Computed values

| Compound | Case | Functional | Remark | Result |
|---|---|---|---|---|
| H-Si(111) surface with each top Si atom singly terminated | etch step (*Si)SiH2(OH) + HCl(g) → *SiH + SiH2Cl(OH)(g) (HCl breaking the last Si-Si back bond), 1.15 nm² cell | RPBE//r²SCAN+rVV10 | not checked against measurements | reactant adsorption energy (negative if bound) -0.05 eV; E$_{rxn}$ (non-interacting products minus non-interacting reactants) -0.98 eV; adsorbed product complex energy with respect to the isolated reactants -0.84 eV; desorption energy E$_{des}$ of the volatile product -0.13 eV |
| α-cristobalite SiO$_{2}$(101) surface with a single-silanol density of 4.9 nm⁻² | reaction O-Zr(NMe2)3* + H → O-Zr(NMe2)2* + HNMe2 (ligand's removal by a hydrogen atom; following O-H* + Zr(NMe2)4 → O-Zr(NMe2)3* + HNMe2; the grafted Zr is bonded to one O and one OH of the surface), 1.63 nm² cell | rev-vdW-DF2//r²SCAN+rVV10 | not checked against measurements; an electron probably moves on adsorption; the surface has already gained unpaired spins | adsorption energy before reaction (negative if bound) -0.76 eV |